DFT results

reduced-density amorphous InGaZnO4 (ρ = 5.24 g cm⁻³), O atom (bonded to 2 Ga and 1 Zn at 1.81 to 1.97 Å), defect-free, quenched sample 3 / HSE06 on r2SCAN geometries (remark: such values missed their lab check; a learned potential made the glass) / ¹⁷O QCC (C_Q) 5.34 MHz